## Ga1 In1 O4 Zn1 (P2/m, #10), F–W complex (Fᵢ–W_In), Ga/Zn row ordering, q = +1, S = 1/2, In site with 6 O neighbors at 2.19 Å on average, near-Cs symmetry
DD-PBE0 on HSE06 geometries results
remark: sensitive to the k-mesh
total net spin on fluorine atoms: 0.00 electrons
total net spin on gallium atoms: 0.00 electrons
total net spin on indium atoms: 0.04 electrons
total net spin on oxygen atoms: 0.19 electrons
total net spin on tungsten atoms: 0.77 electrons
total net spin on zinc atoms: 0.00 electrons

## Hf1 O4 Si1 (I4₁/amd, #141), P–F complex (PSi–FO), defect charge -1, electron spin 1/2, point symmetry ~C1
HSE06 hybrid DFT results
remark: this charge is never the stable one
total net spin on fluorine atoms: 0.03 electrons
total net spin on hafnium atoms: 0.05 electrons
total net spin on oxygen atoms: 0.37 electrons
total net spin on phosphorus atoms: 0.51 electrons
total net spin on silicon atoms: 0.04 electrons

## hexagonal La₂O₃, Sr–F complex (SrLa–FO), S = 1/2 center of charge +1 and roughly C1 symmetry, on the O site coordinated by 6 La at 2.73 Å on average
PBEsol on HSE06 geometries results
remark: a lower, rearranged state exists
total net spin on fluorine atoms: 0.00 electrons
total net spin on lanthanum atoms: -0.01 electrons
total net spin on oxygen atoms: 1.01 electrons
total net spin on strontium atoms: 0.00 electrons

## monoclinic ZrO₂, Sc–F complex (ScZr–FO), S = 1/2 center of charge +1 and roughly C1 symmetry, on the O site coordinated by 3 Zr at 2.09 Å on average
r2SCAN on HSE06 geometries results
total net spin on fluorine atoms: 0.01 electrons
total net spin on oxygen atoms: 1.05 electrons
total net spin on scandium atoms: -0.01 electrons
total net spin on zirconium atoms: -0.04 electrons